Calculated properties

TaAlBa₂S₆ (R3̄m) was studied in r2SCAN, where its CBM effective mass equals 0.48 m_e.
ZnTeO₃ (Pnma) was studied in r2SCAN, where its CBM effective mass equals 1.10 m_e.
Within r2SCAN, LaTl₂CsF₆ (R3) is found to have a CBM effective mass of 0.66 m_e.
Cs₂BaSe₂O₆ (R3̄m) was studied in r2SCAN, where its CBM effective mass equals 1.70 m_e.
Within r2SCAN+rVV10, HgSbI (C2/m) is found to have a CBM effective mass of 0.40 m_e.
SrAgNa₂F₈ (P1̄) was studied in r2SCAN, where its CBM effective mass equals 19.00 m_e.
UCrCsS₄ (P1̄) was studied in r2SCAN+rVV10, where its CBM effective mass equals 4.30 m_e.
GaSrO₂Cl (C2/m) was studied in r2SCAN, where its CBM effective mass equals 0.43 m_e.
Within r2SCAN, ordered Cd₀.₅Zn₀.₅S (Pmc2₁) is found to have a CBM effective mass of 0.19 m_e.
Within r2SCAN+rVV10, C₁₀H₁₆ClCuN₄S₂ (C2/c) is found to have a CBM effective mass of 2.50 m_e.
Within r2SCAN+U, IrFeSrO₅ (P1̄) is found to have a CBM effective mass of 2.80 m_e.
C13H14N2O3S (P-1) was studied in r2SCAN+rVV10, where its CBM effective mass equals 4.50 m_e.